DFT results

formula & space group & system & method & result \\
\hline
Ta4V13Cr3B16 & Pmmm & - & r²SCAN & ρ_calc 8.00 g cm⁻³; formation energy with respect to competing phases 73 meV/atom; cohesive energy per atom 6.37 eV atom⁻¹; DOS at EF 0.28 per eV per atom \\
Os3CuAl6 & P4/mmm & - & r²SCAN & ρ_calc 9.72 g cm⁻³; formation energy with respect to competing phases 27 meV/atom; cohesive energy per atom 5.52 eV atom⁻¹; DOS at EF 0.15 per eV per atom \\
monoclinic IrO3F & No. 14 & - & r²SCAN+rVV10 & ρ_calc 6.93 g cm⁻³; formation energy with respect to competing phases 40 meV/atom; cohesive energy per atom 4.26 eV atom⁻¹; DOS at EF 0.38 per eV per atom \\
GaZrTaN4 & Pnma & no spin & r²SCAN & ρ_calc 7.76 g cm⁻³; cohesive energy per atom 6.21 eV atom⁻¹ \\
monoclinic cobalt titanium sulfide Co3TiS5 & No. 14 & - & r²SCAN+rVV10 & ρ_calc 4.87 g cm⁻³; formation energy with respect to competing phases 38 meV/atom; cohesive energy per atom 4.74 eV atom⁻¹; DOS at EF 0.16 per eV per atom \\
monoclinic LaBiSbO6 & No. 15 & - & r²SCAN+rVV10 & ρ_calc 7.49 g cm⁻³; formation energy with respect to competing phases 40 meV/atom; cohesive energy per atom 5.08 eV atom⁻¹ \\
orthorhombic chromium tungsten fluoride CrWF7 & No. 20 & - & r²SCAN+U+rVV10 & ρ_calc 5.69 g cm⁻³; formation energy with respect to competing phases 41 meV/atom \\
ScTiFe3Si & P63mc & - & r²SCAN & ρ_calc 5.86 g cm⁻³; formation energy with respect to competing phases 21 meV/atom; cohesive energy per atom 5.00 eV atom⁻¹; DOS at EF 0.49 per eV per atom \\